DFT results

* Cs$_2$AgPuCl$_6$ in Fm-3m: r2SCAN+rVV10 volume per atom 31.1 Å³ per atom